crystal  symmetry  system  functional  remark  result
inverse spinel nickel(II) aluminate  Imma  temperature: 300, mass of: Al, mass: 69.7  Boltzmann equation in r²SCAN+U, with Al's mass set to 69.7  without scattering by spins  mean lattice thermal conductivity at 300 K by the Boltzmann equation in r2SCAN+U, with one element's mass changed 37.98 W/(m K); lattice thermal conductivity in its best direction at 300 K by the Boltzmann equation in r2SCAN+U, with one element's mass changed 38.76 W/(m K); lattice thermal conductivity in its worst direction at 300 K by the Boltzmann equation in r2SCAN+U, with one element's mass changed 36.63 W/(m K); ratio of the best direction's lattice thermal conductivity to the worst's at 300 K by the Boltzmann equation in r2SCAN+U, with one element's mass changed 1.06; mean lattice thermal conductivity with one isotope of each element at 300 K by the Boltzmann equation in r2SCAN+U, with one element's mass changed 38.31 W/(m K); lattice thermal conductivity along a at 300 K by the Boltzmann equation in r2SCAN+U, with one element's mass changed 38.76 W/(m K)
rhombohedral MgNiO2  R-3m  temperature: 300, grain: 20, mass of: Mg, mass: 58.7  Boltzmann equation in r²SCAN+U, with Mg's mass set to 58.7  without scattering by spins  mean lattice thermal conductivity at 300 K by the Boltzmann equation in r2SCAN+U, with one element's mass changed 25.62 W/(m K); lattice thermal conductivity in its best direction at 300 K by the Boltzmann equation in r2SCAN+U, with one element's mass changed 26.48 W/(m K); lattice thermal conductivity in its worst direction at 300 K by the Boltzmann equation in r2SCAN+U, with one element's mass changed 25.19 W/(m K); ratio of the best direction's lattice thermal conductivity to the worst's at 300 K by the Boltzmann equation in r2SCAN+U, with one element's mass changed 1.05; mean lattice thermal conductivity with one isotope of each element at 300 K by the Boltzmann equation in r2SCAN+U, with one element's mass changed 26.72 W/(m K); lattice thermal conductivity along a at 300 K by the Boltzmann equation in r2SCAN+U, with one element's mass changed 25.19 W/(m K)
triclinic AgCu4Ta3O12  P-1  temperature: 300, mass of: Ag, mass: 209.0  Boltzmann equation in r²SCAN+U, with Ag's mass set to 209  without scattering by spins  mean lattice thermal conductivity at 300 K by the Boltzmann equation in r2SCAN+U, with one element's mass changed 3.22 W/(m K); lattice thermal conductivity in its best direction at 300 K by the Boltzmann equation in r2SCAN+U, with one element's mass changed 3.68 W/(m K); lattice thermal conductivity in its worst direction at 300 K by the Boltzmann equation in r2SCAN+U, with one element's mass changed 2.79 W/(m K); ratio of the best direction's lattice thermal conductivity to the worst's at 300 K by the Boltzmann equation in r2SCAN+U, with one element's mass changed 1.32; mean lattice thermal conductivity with one isotope of each element at 300 K by the Boltzmann equation in r2SCAN+U, with one element's mass changed 3.24 W/(m K); lattice thermal conductivity along a at 300 K by the Boltzmann equation in r2SCAN+U, with one element's mass changed 3.20 W/(m K)
Ni2Cr2Ge2O9  P-3c1  temperature: 300, mass of: Cr, mass: 27.0  Boltzmann equation in r²SCAN+U, with Cr's mass set to 27  without scattering by spins  mean lattice thermal conductivity at 300 K by the Boltzmann equation in r2SCAN+U, with one element's mass changed 19.74 W/(m K); lattice thermal conductivity in its best direction at 300 K by the Boltzmann equation in r2SCAN+U, with one element's mass changed 21.37 W/(m K); lattice thermal conductivity in its worst direction at 300 K by the Boltzmann equation in r2SCAN+U, with one element's mass changed 18.93 W/(m K); ratio of the best direction's lattice thermal conductivity to the worst's at 300 K by the Boltzmann equation in r2SCAN+U, with one element's mass changed 1.13; mean lattice thermal conductivity with one isotope of each element at 300 K by the Boltzmann equation in r2SCAN+U, with one element's mass changed 20.21 W/(m K); lattice thermal conductivity along a at 300 K by the Boltzmann equation in r2SCAN+U, with one element's mass changed 18.93 W/(m K)
GeVF8  Pmna  temperature: 300, mass of: Ge, mass: 195.0  Boltzmann equation in r²SCAN+U+rVV10, with Ge's mass set to 195  without scattering by spins  mean lattice thermal conductivity at 300 K by the Boltzmann equation in r2SCAN+U, with one element's mass changed 4.49 W/(m K); lattice thermal conductivity in its best direction at 300 K by the Boltzmann equation in r2SCAN+U, with one element's mass changed 7.74 W/(m K); mean lattice thermal conductivity with one isotope of each element at 300 K by the Boltzmann equation in r2SCAN+U, with one element's mass changed 4.53 W/(m K)
delafossite CuRhO2  R-3m  temperature: 300, mass of: O, mass: 32.0  Boltzmann equation in r²SCAN+U, with O's mass set to 32  -  mean lattice thermal conductivity at 300 K by the Boltzmann equation in r2SCAN+U, with one element's mass changed 55.25 W/(m K); lattice thermal conductivity in its best direction at 300 K by the Boltzmann equation in r2SCAN+U, with one element's mass changed 57.66 W/(m K); lattice thermal conductivity in its worst direction at 300 K by the Boltzmann equation in r2SCAN+U, with one element's mass changed 50.43 W/(m K); ratio of the best direction's lattice thermal conductivity to the worst's at 300 K by the Boltzmann equation in r2SCAN+U, with one element's mass changed 1.14; mean lattice thermal conductivity with one isotope of each element at 300 K by the Boltzmann equation in r2SCAN+U, with one element's mass changed 56.09 W/(m K); mean width of the phonons, as a share of their frequency, at 300 K by the Boltzmann equation in r2SCAN+U, with one element's mass changed 0.76 %